Simulation summary

Ni(CO) adsorbed on the Al-terminated Ni2Al3(10-11) surface / rev-vdW-DF2 / closest Ni(ads)–Al(surf) contact: 2.32 angstrom / shortest Ni_ads–Ni_surf distance: 2.54 angstrom / adsorbate Ni–C bond length: 1.74 angstrom / adsorbate C–O bond length: 1.16 angstrom